Computed values

According to non-SCC DFTB (tight binding), α-quartz O2Si [P3_221] (-3% biaxial (0001) strain at constant perpendicular cell length) has a frequency of the lowest Γ-point optical mode (negative values denote imaginary frequencies) of 124.5 cm⁻¹.

At the GFN1-xTB (tight binding) level, triclinic ordered Si0.5Ge0.5 [P1] (pressurized to 2.5 GPa) shows a frequency of the lowest Γ-point optical mode (negative values denote imaginary frequencies) of 77.02 cm⁻¹.